{"compound": "Y5Sb2", "space_group": "C2/c", "method": "r2SCAN meta-GGA", "Curie Weiss temperature [K]": 242}
{"compound": "La5AuGe2", "space_group": "I4/mcm", "method": "r2SCAN meta-GGA", "field gradient Vzz (Au) [×10²¹ V/m²]": 33.7, "field gradient's asymmetry (Au)": 0.00, "quadrupole coupling size (Au) [MHz]": 446, "highest NQR line (Au) [MHz]": 223}
{"compound": "ScHfNiIr", "space_group": "F-43m", "system": "Mössbauer hyperfine parameters of 193Ir", "method": "r2SCAN meta-GGA", "quadrupole splitting (Ir) [mm/s]": 0.03}
{"compound": "Fe5Si3", "space_group": "P6_3/mcm", "method": "r2SCAN meta-GGA", "lowest plasmon [eV]": 20.21}
{"compound": "Na2LaHgF8", "space_group": "P-1", "method": "r2SCAN meta-GGA", "field gradient Vzz (Hg) [×10²¹ V/m²]": -11.5, "field gradient's asymmetry (Hg)": 0.54, "quadrupole coupling size (Hg) [MHz]": 108, "highest NQR line (Hg) [MHz]": 56.3}
{"compound": "Cu2BeSiTe4", "space_group": "I-42m", "method": "GW (G0W0 from r²SCAN)", "calculated band gap [eV]": 0.96}
{"compound": "Ti5VCo4", "space_group": "P4/mmm", "method": "r²SCAN+SOC", "magnetic anisotropy constant [MJ/m³]": -0.12, "magnetic anisotropy energy [meV per magnetic atom]": -0.020}
{"compound": "cubic Cu3TaS4 (100) on a NaCl-type LuN (100) substrate", "method": "r²SCAN+rVV10", "work of separation [J/m²]": 0.95, "interface dipole [eV]": 1.49}
{"compound": "BiAuSeS", "space_group": "R3m", "method": "r²SCAN+rVV10", "field gradient Vzz (Au) [×10²¹ V/m²]": -44.4, "field gradient's asymmetry (Au)": 0.00}
{"compound": "Pm-3m SrTiO3(110) on R3c BiAlO3(11-20)", "method": "r²SCAN+rVV10 with HSE06 band edges", "remark": "this method missed its lab check", "conduction offset (film less substrate) [eV]": -0.29}
{"compound": "cubic CeO2 (111)/rhombohedral Bi2Te3 (0001) heterojunction", "method": "r²SCAN+rVV10 with HSE06 band edges", "valence offset (film less substrate) [eV]": -1.98, "conduction offset (film less substrate) [eV]": 1.41}
{"compound": "Ba2BiInSe5", "space_group": "Cmc21", "system": "Mn on In's site", "method": "r²SCAN+rVV10 with HSE06 band edges", "transition level above valence band (0/-1) [eV]": 0.45, "transition level below conduction band (0/-1) [eV]": 1.33}
{"compound": "Hg2(HF2)F3", "space_group": "Cmcm", "method": "r2SCAN meta-GGA", "field gradient Vzz (Hg) [×10²¹ V/m²]": 14.0, "field gradient's asymmetry (Hg)": 0.12, "quadrupole coupling size (Hg) [MHz]": 131, "highest NQR line (Hg) [MHz]": 65.6}
{"compound": "Pd2TiAl", "space_group": "P4/mmm", "method": "r2SCAN meta-GGA", "Neel temperature [K]": 152, "fastest magnon speed [km/s]": 7.3}
{"compound": "rhombohedral lanthanum aluminate", "system": "Ca_La–Hf_Al complex", "method": "HSE06 hybrid DFT", "transition level above valence band (+1/0) [eV]": 0.18, "transition level below conduction band (+1/0) [eV]": 5.28}
{"compound": "Cr2AgAu9", "space_group": "P4/mmm", "method": "r²SCAN+SOC", "orbital moments (spins along a, Cr) [μB]": -0.030}